Compound	Symmetry	Method	Result
tetragonal Zn2AlTe4 (zinc aluminum telluride)	P-42m, tetragonal	r²SCAN+rVV10	quadrupole coupling size (Al) 1.31 MHz; highest NQR line (Al) 0.394 MHz; field gradient Vzz (Te) -9.97 ×10²¹ V/m²; field gradient's asymmetry (Te) 0.71
C26H18Br2Cl2CuN4O6S2	P-1	r²SCAN+rVV10	quadrupole coupling size (S) 7.76 MHz; highest NQR line (S) 3.89 MHz; field gradient Vzz (Br) 75.3 ×10²¹ V/m²; field gradient's asymmetry (Br) 0.07; quadrupole coupling size (Br) 562 MHz; highest NQR line (Br) 281 MHz
monoclinic Br6 Ge2 Sr1	P21/c, monoclinic	r²SCAN+rVV10	quadrupole coupling size (Ge) 15.7 MHz; highest NQR line (Ge) 2.62 MHz
orthorhombic CoNiSi (cobalt nickel silicide)	Pnma, orthorhombic	r²SCAN	quadrupole coupling size (Ni) 7.86 MHz; highest NQR line (Ni) 4.46 MHz; field gradient Vzz (Si) 3.15 ×10²¹ V/m²; field gradient's asymmetry (Si) 0.00
ScGeF7	P21/m	r²SCAN	quadrupole coupling size (Ge) 31.1 MHz; highest NQR line (Ge) 5.18 MHz
rhombohedral Ba1 O6 Rb2 Se2	R-3m, rhombohedral	r²SCAN+rVV10	quadrupole coupling size (O) 8.05 MHz; highest NQR line (O) 2.41 MHz
hexagonal Y-Co-Al compound Y10CoAl3	P63/mmc, hexagonal	r²SCAN	quadrupole coupling size (Al) 4.85 MHz; highest NQR line (Al) 1.30 MHz
monoclinic C12H8MnN4S2	C2/c, monoclinic	r²SCAN+rVV10	quadrupole coupling size (S) 34.4 MHz; highest NQR line (S) 17.3 MHz
orthorhombic C2H3Cl3GaN	Pnma, orthorhombic	r²SCAN+rVV10	quadrupole coupling size (N) 1.39 MHz; highest NQR line (N) 1.04 MHz
NaCrF4	P21/c	r²SCAN+U	quadrupole coupling size (Cr) 11.5 MHz; highest NQR line (Cr) 5.76 MHz
orthorhombic BiZrO4 (bismuth zirconium oxide)	Cmmm, orthorhombic	r²SCAN	quadrupole coupling size (Zr) 41.5 MHz; highest NQR line (Zr) 12.2 MHz
Ba2SrTi3O9	Cmm2	r²SCAN	quadrupole coupling size (Sr) 7.68 MHz; highest NQR line (Sr) 1.23 MHz
tetragonal La-Pd-Ga compound La2PdGa7	P-4m2, tetragonal	r²SCAN	quadrupole coupling size (Pd) 60.9 MHz; highest NQR line (Pd) 18.3 MHz
monoclinic As1 Ga1 Sb1 Sr2	P21/m, monoclinic	r²SCAN+rVV10	quadrupole coupling size (Sb) 203 MHz; highest NQR line (Sb) 54.2 MHz; field gradient Vzz (As) 15.5 ×10²¹ V/m²; field gradient's asymmetry (As) 0.59; quadrupole coupling size (As) 116 MHz; highest NQR line (As) 61.4 MHz
monoclinic Ge2 Pb1 S6 Tl2	C2/c, monoclinic	r²SCAN+rVV10	quadrupole coupling size (Ge) 29.4 MHz; highest NQR line (Ge) 4.63 MHz
Ti2AsTe2	R-3m	r²SCAN+rVV10	quadrupole coupling size (As) 3.61 MHz; highest NQR line (As) 1.80 MHz; field gradient Vzz (Te) -10.3 ×10²¹ V/m²; field gradient's asymmetry (Te) 0.00
scheelite-type ScVO4	-	r²SCAN	quadrupole coupling size (V) 8.36 MHz; highest NQR line (V) 1.79 MHz; field gradient Vzz (O) 3.18 ×10²¹ V/m²; field gradient's asymmetry (O) 0.73; quadrupole coupling size (O) 1.97 MHz; highest NQR line (O) 0.545 MHz
tetragonal Cu1 K2 O7 P2	P-421m, tetragonal	r²SCAN+U	quadrupole coupling size (Cu) 95.7 MHz; highest NQR line (Cu) 47.9 MHz; field gradient Vzz (P) 6.21 ×10²¹ V/m²; field gradient's asymmetry (P) 0.45
BaNiUS4	P-1	r²SCAN	quadrupole coupling size (Ni) 21.9 MHz; highest NQR line (Ni) 11.8 MHz
Ca2MnIr2	Immm	r²SCAN	quadrupole coupling size (Mn) 75.5 MHz; highest NQR line (Mn) 21.2 MHz
tetragonal Ca2Pt3CuGe4 (calcium platinum copper germanide)	P-4m2, tetragonal	r²SCAN	quadrupole coupling size (Cu) 6.99 MHz; highest NQR line (Cu) 3.50 MHz
orthorhombic Y-Rh-Zn compound Y2Rh2Zn	Immm, orthorhombic	r²SCAN	quadrupole coupling size (Zn) 27.5 MHz; highest NQR line (Zn) 8.02 MHz
K3Sc3ZrTe8	R-3m	r²SCAN+rVV10	quadrupole coupling size (Sc) 3.26 MHz; highest NQR line (Sc) 0.660 MHz; field gradient Vzz (Zr) -0.93 ×10²¹ V/m²; field gradient's asymmetry (Zr) 0.00; quadrupole coupling size (Zr) 3.94 MHz; highest NQR line (Zr) 1.18 MHz
tetragonal V-Mn-Ru compound VMn2Ru3	P4/mmm, tetragonal	r²SCAN	quadrupole coupling size (Mn) 1.60 MHz; highest NQR line (Mn) 0.479 MHz